r²SCAN+rVV10 predicts that Pb3SnTe4 (space group Pm-3m, #221) has a surface V_Te formation energy of 1.59 eV.
r²SCAN+rVV10 predicts that SrEr2Te4 (space group R-3m, #166) (element: Te) has a surface V_Te formation energy of 3.92 eV.